DFT results

| formula | space group | method | lowest zone-center optical phonon frequency (negative if imaginary) [1/cm] |
|---|---|---|---|
| cubic CdMg3O4 | No. 221 | SevenNet-0 (machine-learned potential) | 122.8 |
| lonsdaleite silicon | - | LDA | 95.04 |
| monoclinic ZrGeSi2O8 | No. 6 | rigid-ion Morse (force field) | -161.3 |
| trigonal HfSi5C6 | No. 156 | GFN1-xTB (tight binding) | 46.33 |